DFT results

formula	symmetry	case	functional	remark	result
trigonal ordered Sn2PbS0.5Te2.5	P3m1, #156	uniaxial strain ∥ [11-20]: +3%, transverse dimensions constant	HSE06 hybrid DFT	doubtful: the cells may differ in a second way, such as a distortion that only some of them made, so their differences needn't come from the stated change	calculated E_gap 0.62 eV
rhombohedral In5Ga2N7	R3m, #160	-	r2SCAN meta-GGA	-	C33 298.3 GPa; C44 52.36 GPa; isotropic Poisson ratio (VRH) 0.317; empirically predicted hardness HV 9.427 GPa; polycrystalline P-wave velocity 5.906 km/s; S-wave velocity of the polycrystalline material 3.054 km/s
rhombohedral Be2Zn3S3Te2	R3m, #160	applied [0001]–[1-100] shear of +3.6%	HSE06 hybrid DFT	-	calculated direct band gap 1.488 eV; harmonic average of the effective mass of holes over crystal directions 0.311 m_0; strain energy per atom 2.447 meV/atom; tangential stress 1.035 GPa
InH3	R-3c	at 10 GPa	AM05	-	DOS within ~0.2 eV of EF 0.053 states/eV per atom